hybrid DFT (HSE06) gives RbAlTe2 (C2/c) a calculated VBM–CBM gap of 2.73 eV.
HISS predicts that Y<sub>2</sub>Sc<sub>2</sub>InN<sub>5</sub> (R3m, no. 160) has a calculated VBM–CBM gap of 2.09 eV.